PBE+D3(BJ) run on MoSTe (space group No. 8), 2D sheet, 1 layer thick finished: formation energy = -0.53 eV per atom
PBEsol run on InP (space group No. 119), neutral vacant P site, 32-atom simulation cell, +2% equibiaxial strain parallel to (001) finished: mean radial shift ⟨Δr⟩ of the defect's first neighbours (negative if inward) = -0.233 Å, largest host-atom relaxation distance = 0.259 Å